Task: estimate the r2SCAN+rVV10//rev-vdW-DF2 result for c-[C(CHCH)CHCHCHCH]* + O* → c-[C(CHC)CHCHCHCH]* + OH* on Rh(111) (remark: not checked against measurements; the slab's lower magnetic state isn't used).
Answer: reaction energy (each species adsorbed separately) 0.24 eV

Task: estimate the r2SCAN+rVV10 result for the reaction HfCp(NMe2)3 → C11H22HfN3* + H* (by C-H scission; HfCp(NMe2)3 = (cyclopentadienyl)tris(dimethylamido)hafnium) at a full inhibitor layer of trimethylamine (bound by NMe3 → C3H8N* + ½ H2; 3.2 per nm²) on Ru(0001) (clean surface) (1.57 nm² of surface per supercell) (remark: not checked against measurements; the inhibitors move aside, over an unknown barrier).
Answer: reaction energy (from the separated reactants to the adsorbed products) 0.10 eV

Q: What does r2SCAN on r2SCAN+rVV10 geometries give for the reaction Si-O + HF → Si-F + H-O of one molecule with one Si-O bond in densified amorphous SiO2 (at one 1.63 Å bond picked as typical, with the attacked Si bonded to 4 O, and the leaving O to 2 Si at an angle of 131° to the bond) (remark: the same calculation in r2SCAN+rVV10 missed its lab check on reaction energies; the glass is a bond-switching model)?
A: The reaction energy (from the free gas and the empty glass, negative if favourable) is 0.50 eV.

Task: estimate the HSE06-D3(BJ)//r2SCAN+rVV10 result for the reaction O-H* + MoCl5 → O-MoCl4* + HCl at a full inhibitor layer of (dimethylamino)trimethylsilane (bound by SiMe3(NMe2) + H* → SiC3H9* + C2H7N; 2.5 per nm²) on amorphous HfO2 with 6.7 OH per nm² (1.19 nm² cell) (remark: not checked against measurements; a product has no bond to the surface, and might desorb; a surface atom is drawn up, over an unknown barrier; one patch of a glass that a learned potential made; the separated products may be too high).
Answer: reaction energy (from the separated reactants to the separated products) -1.44 eV